Calculations on Ti<sub>2</sub>MoAl<sub>2</sub> in Amm2 with r²SCAN yield a density of states within about 0.2 eV of the Fermi level of 0.679 states/eV per atom, a Drude plasma energy (mean over directions) of 3.550 eV and a resistivity times mean free path, ρλ (mean over directions) of 13.74 10⁻¹⁶ Ω m².